1. (111)-oriented bixbyite-phase Y2O3 with HF adsorbed on its previously bare surface at an areal density of 0.5 nm⁻², 1.94 nm² cell: r²SCAN+rVV10 (remark: from a provisional projection) mean F-Y ICOHP for added F bonded to 3 Y -2.06 eV, ICOBI bond index of the F–Y bonds, averaged over added F with Y coordination number 3 0.23